{"compound": "Pd7Y3Ge4", "space_group": "C2/m", "method": "r2SCAN", "calculated electronic band gap [eV]": 0.00}
{"compound": "Al3RuZr2", "space_group": "P63/mmc", "method": "r2SCAN", "ρ × λ (worst axis) [×10⁻¹⁶ Ω m²]": 31.6, "spin polarisation of the current [%]": 13}
{"compound": "Cu9Pt2Pd", "space_group": "P4/mmm", "method": "r2SCAN", "interband ε2 at 0.5 eV": 12, "interband ε2 at 0.75 eV": 13, "interband ε2 at 1 eV": 26, "interband ε2 at 1.25 eV": 29, "interband ε2 at 1.5 eV": 24, "interband ε2 at 2 eV": 17}
{"compound": "La6As2P3S", "space_group": "C2/m", "method": "r2SCAN+rVV10", "real part of the dielectric function at 633 nm": 8.4, "imaginary part of the dielectric function at 633 nm": 7.0}